DFT results

compound, system, functional, mean bond length from Sn to the ligand's sulfuryl O [Å], average Sn–OH bond length [angstrom], mean bond length ⟨Sn–Ow⟩ [angstrom], nHB donated to outer-shell waters, "hydrogen-bond number NHB (donor: outer waters, acceptor: solute)"
aqueous-phase [Sn(SO4)(OH)2(H2O)3], "octahedral, singlet, ligand bound by 1 sulfuryl O; ligand, in any protonation state: sulfate", B3LYP-D4/C-PCM with 12 explicit outer waters, 2.082, 2.021, 2.140, 4, 6